crystal & system & theory & remark & infrared intensity I$_{⊥}$ (per cell, field perpendicular to the surface plane) [km/mol] \\
\hline
(101)-oriented alpha-cristobalite SiO$_{2}$ with 4.9 Q3 Si-OH surface sites per nm² & band of the bend of OH bonded to Hf and Zr (mixed with the Zr-O stretch of OH bonded to Hf and Zr; the 3rd highest in wavenumber of 3 such; one mode per cell) at the reacting site after the step Zr-O-H* + HfCl4 → Zr-O-HfCl3* + HCl (earlier: ZrCl4 binds at O-H and loses Cl as HCl, then H2O replaces the grafted group's Cl with OH, releasing HCl (three times)), 1.6 nm² surface cell & PBEsol & not checked against measurements; the product may have lower forms & 69 \\